| Crystal | Symmetry | Case | Method | Result | observed |
|---|---|---|---|---|---|
| polar orthorhombic ZrO₂ | - | - | PBEsol | E_form -3.6 eV atom⁻¹ | ZrO2 (monoclinic, P21/c): formation enthalpy = -258.1 kcal/mol, or -3.731 eV/atom |
| Ni₂TiBaSb₂ | #160 | +2% axial strain along [0001] at fixed cross-section | PBE | density of states N(E) averaged over approximately E_F ± 0.2 eV 0.477 states/eV per atom | - |